Relaxed structures from a DFT study of these cases:
- a Ga vacancy with added 3 H near the interface of amorphous Al2O3 on amorphous InGaZnO4
- a Ga vacancy near the interface of amorphous Al2O3 on amorphous InGaZnO4

They can include metastable forms and reference structures, such as a clean host or a free molecule. Learned potentials proposed many of the starting structures, and made any amorphous part.

A periodic cell (Al52Ga19H3In20O158Zn20, charge +5, net moment 1 μB), relaxed in HSE06:
272
Lattice="11 0 0 0 11 0 0 0 25.6374" pbc="T T T"
Ga 8.262 3.692 0.052
O 7.527 9.34 0.24
O 0.228 9.872 0.214
In 2.604 3.896 0.492
Zn 3.444 0.547 0.66
O 5.688 7.173 0.728
Zn 6.609 10.878 0.798
Ga 5.664 5.255 1.024
In 9.389 9.033 1
In 0.007 6.095 1.084
In 3.537 7.454 1.096
O 1.389 7.697 1.118
O 5.751 3.138 1.158
O 9.006 5.138 1.165
O 3.826 5.336 1.334
Zn 0.081 2.857 1.615
O 9.115 2.993 1.595
O 0.205 0.93 1.687
O 2.973 2.151 1.738
O 3.269 9.915 1.708
Zn 1.416 9.624 1.785
O 0.91 4.484 2.212
O 9.728 7.422 2.413
O 5.703 0.193 2.49
O 8.738 10.461 2.511
Ga 5.685 2.051 2.558
O 6.379 5.441 2.796
Zn 8.507 5.754 3.006
Ga 10.305 0.206 3.105
O 4.213 7.73 3.077
Ga 2.765 1.982 3.544
Zn 8.75 2.81 3.486
O 0.433 9.701 3.491
In 4.145 9.883 3.577
O 7.084 2.027 3.763
O 1.234 6.748 3.783
Ga 10.816 7.9 3.82
O 4.547 2.616 3.947
Zn 4.946 4.633 3.908
In 6.063 7.277 3.919
Ga 1.434 4.899 3.955
In 7.316 10.895 4.16
O 10.033 1.456 4.428
O 1.575 3.018 4.426
O 9.316 4.408 4.382
O 2.863 0.418 4.534
Zn 3.035 7.084 4.553
O 5.943 9.319 4.568
O 3.232 5.115 4.66
O 7.928 6.852 4.717
Zn 1.508 9.879 5.157
O 3.118 8.842 5.31
Zn 10.79 3.2 5.393
Ga 5.747 2.41 5.479
O 6.203 4.201 5.455
O 8.733 10.162 5.489
O 10.511 8.089 5.574
O 5.184 6.775 5.822
O 0.785 4.897 5.893
O 6.577 0.9 5.961
In 8.128 5.047 5.952
In 8.545 8.247 6.302
In 2.65 4.025 6.447
In 9.855 0.576 6.47
In 4.926 8.685 6.531
Zn 2.816 0.872 6.609
Zn 0.064 6.514 6.588
O 4.291 2.612 6.76
O 0.766 10.642 6.774
O 9.788 2.662 7.021
Zn 5.496 5.276 7.057
O 4.322 10.6 7.244
O 1.723 2.4 7.335
O 9.186 6.368 7.25
O 6.892 8.8 7.477
O 1.268 7.566 7.628
In 6.603 10.869 7.746
O 7.217 4.551 7.866
O 3.693 5.28 7.928
Ga 0.808 9.264 8.059
O 8.572 0.511 8.164
Zn 2.891 7.12 8.327
In 8.1 2.65 8.544
Ga 4.45 2.253 8.574
In 0.233 3.031 8.692
O 4.41 8.227 8.692
O 6.201 1.772 8.751
O 10.112 9.178 8.812
Zn 8.571 5.592 8.975
Ga 3.932 10.096 9.036
O 2.085 9.707 9.315
O 3.506 0.928 9.379
O 9.454 3.89 9.562
O 0.004 1.22 9.656
Ga 3.831 5.101 9.816
O 5.778 10.216 9.762
O 1.664 3.946 9.949
Zn 1.69 0.487 9.954
In 6.175 8.101 10.013
In 9.451 10.993 10.037
O 4.29 3.359 10.06
O 8.074 7.176 10.078
O 5.438 6.011 10.174
Ga 9.765 8.023 10.192
O 2.568 6.444 10.302
Zn 6.232 1.026 10.624
O 8.126 1.525 10.612
H 6.012 5.474 10.732
H 2.944 7.19 10.779
O 10.455 6.558 10.989
Ga 2.785 2.914 11.128
O 9.664 9.453 11.409
In 0.984 5.261 11.541
O 2.126 1.334 11.71
In 9.155 2.794 11.848
H 3.032 10.863 11.897
Zn 8.762 6.267 12.04
O 3.293 9.916 12.005
O 5.996 8.469 12.094
O 5.308 1.123 12.266
O 10.925 3.629 12.331
O 2.95 4.341 12.258
O 8.094 4.556 12.366
Zn 5.216 10.197 12.559
O 4.471 6.562 12.695
O 3.437 7.138 12.844
O 10.108 1.046 12.859
Ga 0.896 1.354 13.088
Ga 9.855 9.059 13.201
O 8.515 7.732 13.33
Ga 2.156 9.38 13.348
O 0.645 8.322 13.378
O 0.651 5.647 13.619
Ga 6.005 2.003 13.68
O 7.839 2.244 13.791
Ga 6.809 8.34 13.779
O 5.819 3.826 13.883
Zn 3.931 4.254 13.876
Al 7.727 4.117 14.047
Al 0.094 4.057 14.136
O 1.51 10.904 14.069
O 6.441 10.129 14.156
O 1.151 2.644 14.304
Al 0.671 7.03 14.635
O 9.595 9.941 14.752
In 9.308 1.032 14.857
O 9.45 3.926 14.857
O 3.171 9.153 14.919
O 7.464 5.63 15.008
O 4.141 5.79 15.319
O 5.751 7.631 15.27
O 5.377 1.437 15.368
O 2.066 6.849 15.63
Al 3.752 7.577 15.578
O 3.206 3.497 15.693
O 10.288 7.247 15.656
Al 2.089 10.461 15.747
Al 6.254 10.918 15.711
Al 5.852 5.746 15.821
O 0.759 4.327 16.044
Al 8.709 6.492 16.01
Al 1.414 2.55 16.075
Al 2.46 5.125 16.105
Al 9.922 8.967 16.247
O 7.86 0.347 16.282
O 2.352 1.08 16.31
O 10.571 1.939 16.39
Al 4.673 2.758 16.407
O 8.239 8.214 16.378
O 0.623 9.623 16.368
Al 9.775 3.586 16.682
O 5.795 4.123 16.692
O 5.564 9.743 16.814
Al 6.586 8.226 16.968
O 8.929 5.173 17.193
O 8.083 2.843 17.271
O 6.625 6.394 17.398
O 3.96 7.709 17.382
Al 7.282 4.38 17.625
O 2.82 10.178 17.596
Al 7.915 1.193 17.824
O 4.335 2.009 17.934
O 2.542 5.265 17.854
Al 4.277 9.352 17.936
O 1.576 2.63 18.029
Al 2.686 1.117 18.144
Al 1.07 9.6 18.078
Al 2.756 6.893 18.44
O 10.187 9.108 18.403
O 10.35 3.529 18.473
Al 1.175 4.337 18.646
O 1.409 7.981 18.606
O 6.498 0.553 18.676
O 9.378 0.825 18.735
Al 10.93 1.816 18.661
O 6.753 8.515 18.744
O 0.951 0.228 18.793
O 0.135 5.767 18.867
Al 9.474 5.066 19.217
Al 7.225 6.794 19.174
O 7.47 4.778 19.337
O 8.967 6.858 19.336
Al 10.712 7.446 19.26
Al 5.139 1.537 19.473
Al 9.498 10.288 19.598
O 4.585 9.374 19.69
Al 6.414 9.99 19.837
O 3.413 0.882 19.853
O 3.51 6.734 20.005
O 1.915 4.26 20.338
O 0.494 1.912 20.425
O 5.969 2.856 20.439
O 5.991 6.423 20.41
O 8.038 10.18 20.508
Al 0.99 0.191 20.703
Al 6.173 4.658 20.799
Al 4.881 7.782 20.797
O 2.105 9.775 20.839
O 5.629 0.393 20.933
O 9.797 4.675 20.923
O 0.149 7.483 20.97
O 10.489 10.305 21.008
Al 3.775 10.492 20.97
Al 2.978 5.471 21.114
Al 1.317 3.011 21.461
O 6.222 8.831 21.493
O 4.403 4.585 21.722
Al 6.591 1.75 21.756
Al 0.082 5.785 21.784
Al 1.687 8.167 21.759
O 3.629 8.255 22.029
Al 7.649 9.603 22.131
O 8.246 2.309 22.248
O 1.841 6.294 22.167
O 7.199 4.815 22.308
Al 8.908 4.173 22.392
O 0.973 0.449 22.512
O 2.688 2.419 22.479
O 0.476 3.987 22.618
Al 10.627 10.191 22.819
O 3.868 10.935 22.769
Al 4.138 3.307 22.919
O 9.811 5.971 23.012
O 9.095 9.043 22.962
O 7.123 0.092 23.104
O 5.575 2.271 23.139
Al 2.437 0.826 23.296
O 0.791 8.84 23.26
Al 6.599 5.741 23.686
O 5.106 6.555 23.713
Al 9.306 7.439 23.729
Al 4.143 7.975 23.66
Al 5.378 10.87 23.707
Al 8.449 1.345 23.752
O 9.938 0.439 24.133
O 9.334 3.702 24.16
O 7.63 7.104 24.209
Al 0.11 3.897 24.299
O 5.38 9.169 24.253
O 4.053 3.394 24.688
O 2.847 8.085 24.811
O 2.079 0.508 24.952
Al 5.695 2.557 25.041
Al 1.047 8.383 24.989
O 7.504 1.992 25.126
O 6.654 4.61 25.103
Al 6.502 8.107 25.14
O 1.05 5.064 25.217
O 10.283 7.6 25.211
O 5.196 0.742 25.283
O 0.52 2.526 25.32
Al 0.342 0.706 25.441

A periodic cell (Al52Ga20In20O158Zn20), relaxed in r2SCAN:
270
Lattice="11 0 0 0 11 0 0 0 25.6374" pbc="T T T"
Ga 8.362 3.734 0.248
O 7.581 9.477 0.239
O 0.281 9.902 0.247
In 2.588 3.943 0.503
Zn 6.915 0.236 0.69
Zn 3.553 0.522 0.653
O 5.734 7.183 0.75
Ga 5.709 5.282 1.093
O 8.977 5.31 1.122
In 3.582 7.49 1.099
In 9.412 9.073 1.067
O 5.818 3.209 1.188
In 10.946 6.12 1.165
O 1.384 7.701 1.172
O 3.851 5.365 1.354
O 3.068 2.179 1.636
O 9.087 2.649 1.598
Zn 10.993 2.874 1.618
O 3.34 9.812 1.606
O 0.411 0.95 1.738
Zn 1.464 9.635 1.848
O 0.924 4.455 2.198
O 5.82 0.273 2.366
O 8.792 10.588 2.48
Ga 5.795 2.106 2.582
O 9.63 7.539 2.564
O 6.392 5.525 2.899
Zn 8.449 5.794 2.956
Ga 10.365 0.3 3.085
O 4.267 7.684 3.118
Ga 2.833 2.006 3.429
Zn 8.838 2.876 3.481
O 0.394 9.723 3.511
In 4.266 9.865 3.493
O 7.151 2.082 3.843
O 1.028 6.7 3.767
O 4.582 2.67 3.896
Zn 4.956 4.679 3.968
Ga 1.322 4.854 3.984
Ga 10.722 7.982 3.993
In 7.365 10.9 4.127
O 2.915 0.354 4.179
O 9.341 4.529 4.277
Zn 2.848 7.114 4.302
In 6.023 7.299 4.284
O 1.639 2.987 4.378
O 10.095 1.458 4.494
O 6.017 9.364 4.467
O 3.185 5.177 4.592
O 7.912 6.881 5.023
Zn 1.594 10.2 5.036
O 2.939 8.833 5.157
Ga 5.705 2.404 5.497
O 6.139 4.218 5.55
O 8.748 10.039 5.48
Zn 0.103 2.92 5.645
O 10.642 8.12 5.806
O 6.553 0.862 5.943
O 0.823 4.862 5.919
In 8.25 4.97 5.966
O 5.048 6.813 6.128
In 2.773 4.012 6.383
In 9.741 0.527 6.48
O 4.133 2.312 6.6
In 8.639 8.222 6.596
Zn 0.25 6.492 6.723
O 0.789 10.729 6.725
In 3.871 8.278 6.943
O 9.709 2.61 7.041
Zn 2.74 0.889 7.112
O 1.485 2.48 7.179
Zn 5.623 5.356 7.343
O 9.373 6.28 7.4
O 4.117 10.364 7.376
O 1.717 7.625 7.601
In 6.297 10.81 7.678
O 7.41 4.399 7.802
O 7.004 8.806 7.79
Ga 0.762 9.234 7.836
O 8.397 0.396 8.138
O 3.969 4.495 8.059
In 8.068 2.534 8.519
O 6.048 1.859 8.648
Ga 4.381 2.685 8.55
O 10.073 9.014 8.609
In 0.208 3.036 8.76
Zn 8.508 5.492 9.03
O 3.31 1.148 9.13
O 4.168 8.26 9.056
O 5.916 6.083 9.244
O 1.878 9.73 9.302
Ga 3.817 10.139 9.313
Zn 2.205 7.531 9.541
O 10.886 1.137 9.572
In 6.296 8.114 9.626
O 9.429 3.803 9.667
O 5.668 10.354 9.851
Zn 1.604 0.52 10.022
O 1.654 3.88 9.992
In 9.318 10.903 9.976
Ga 9.954 7.881 10.125
O 8.282 7.051 10.228
Ga 4.643 5.265 10.262
O 4.517 3.403 10.386
O 0.445 6.882 10.375
Zn 6.082 1.273 10.54
O 8.034 1.498 10.576
O 3.159 6.376 10.771
Ga 2.859 2.986 11.165
O 9.721 9.352 11.285
O 3.386 9.407 11.549
O 2.177 1.364 11.639
In 1.117 5.247 11.571
In 9.188 2.804 11.721
Ga 4.242 7.476 11.905
O 5.404 5.905 11.983
Zn 7.535 6.263 11.973
O 5.876 8.465 11.958
O 5.19 1.21 12.218
Zn 5.066 10.305 12.248
O 0.02 3.489 12.309
O 8.187 4.54 12.392
O 2.785 4.196 12.542
O 10.106 0.951 12.72
Ga 0.899 1.316 12.925
Ga 2.161 9.146 12.926
Ga 9.744 8.988 13.102
O 8.293 7.762 13.206
O 0.515 8.275 13.299
Zn 4.38 4.779 13.351
O 3.269 7.682 13.449
Ga 5.962 1.999 13.648
O 0.439 5.593 13.562
O 7.817 2.155 13.7
O 1.639 10.708 13.748
Ga 6.687 8.445 13.764
O 5.913 3.806 13.959
Al 7.778 4.043 14.037
O 6.32 10.224 14.002
Al 0.097 3.939 14.108
O 0.949 2.371 14.385
Al 0.603 6.979 14.553
O 9.567 9.944 14.639
In 9.378 1.094 14.773
O 9.444 3.722 14.848
O 7.486 5.585 14.993
O 4.14 5.696 15.194
Al 3.636 7.489 15.229
O 5.728 7.615 15.18
O 5.375 1.457 15.361
O 3.235 9.316 15.434
Al 1.884 10.475 15.48
O 1.987 6.757 15.566
O 10.229 7.266 15.597
Al 6.304 10.965 15.607
O 3.101 3.386 15.813
Al 5.835 5.721 15.772
O 0.713 4.255 15.977
Al 2.468 5.05 16.034
Al 8.652 6.516 16.02
Al 1.45 2.485 16.115
Al 9.87 8.992 16.148
O 7.912 0.36 16.204
O 2.272 0.924 16.329
O 8.19 8.262 16.326
Al 4.635 2.764 16.404
O 0.549 9.682 16.353
O 10.553 1.871 16.532
Al 9.805 3.566 16.686
O 5.755 4.138 16.728
O 5.639 9.792 16.719
Al 6.526 8.232 16.956
Al 3.987 9.38 17.052
O 8.957 5.166 17.151
O 4.014 7.629 17.2
O 8.073 2.853 17.251
O 6.676 6.4 17.332
Al 7.284 4.392 17.606
Al 7.935 1.193 17.767
O 2.532 5.274 17.802
O 4.315 1.965 17.927
O 1.581 2.597 18.048
O 2.847 10.193 17.983
Al 1.081 9.622 18.088
Al 2.686 1.047 18.205
Al 2.835 6.927 18.358
O 10.341 3.53 18.49
O 1.406 7.946 18.484
O 10.207 9.118 18.464
O 6.495 0.591 18.589
Al 10.895 1.799 18.644
Al 1.217 4.327 18.657
O 6.801 8.534 18.692
O 0.88 0.234 18.837
O 9.314 0.813 18.792
O 0.154 5.742 18.91
Al 7.246 6.833 19.149
Al 9.48 5.063 19.227
Al 10.749 7.448 19.229
O 7.496 4.809 19.314
O 8.993 6.864 19.29
Al 5.143 1.572 19.482
Al 9.45 10.259 19.644
Al 6.371 10.066 19.655
O 3.411 0.955 19.948
O 4.71 9.367 19.893
O 3.501 6.762 19.969
O 1.944 4.239 20.338
O 0.466 1.937 20.448
O 5.986 2.927 20.406
O 5.993 6.462 20.356
O 7.951 10.026 20.49
Al 0.948 0.208 20.73
Al 6.173 4.719 20.804
O 2.061 9.771 20.85
O 5.747 0.475 20.897
Al 4.91 7.838 20.864
Al 3.747 10.466 20.926
O 9.762 4.712 20.953
O 0.143 7.518 20.958
Al 2.969 5.509 21.076
O 10.415 10.379 21.075
Al 1.321 3.018 21.483
O 4.4 4.634 21.683
Al 6.599 1.825 21.752
Al 0.045 5.818 21.792
Al 1.687 8.17 21.789
O 6.211 8.62 21.89
O 1.8 6.269 22.15
O 3.572 8.189 22.082
Al 7.61 9.561 22.164
O 8.265 2.333 22.273
O 7.204 4.875 22.322
Al 8.9 4.195 22.448
O 1.008 0.459 22.536
O 2.708 2.462 22.511
O 0.436 3.98 22.632
O 3.92 10.936 22.73
Al 4.148 3.398 22.933
Al 10.622 10.207 22.871
O 9.099 9.058 22.998
O 7.127 0.087 23.139
O 5.63 2.435 23.12
O 9.8 6.003 23.053
Al 2.497 0.841 23.291
O 0.788 8.846 23.288
Al 6.6 5.763 23.75
O 5.038 6.437 23.747
Al 4.164 7.913 23.692
Al 5.39 10.802 23.743
Al 8.465 1.358 23.782
Al 9.279 7.465 23.795
O 9.968 0.461 24.166
O 9.319 3.691 24.223
Al 0.099 3.92 24.329
O 7.605 7.146 24.283
O 5.304 9.151 24.401
O 4.066 3.478 24.697
O 2.823 8.018 24.809
O 2.149 0.514 24.949
Al 5.729 2.662 25.032
Al 1.051 8.379 25.032
O 6.696 4.579 25.119
O 5.201 0.824 25.212
O 7.509 1.933 25.181
O 1.013 5.121 25.23
Al 6.548 8.207 25.25
O 0.566 2.547 25.331
O 10.281 7.651 25.255
Al 0.432 0.727 25.481
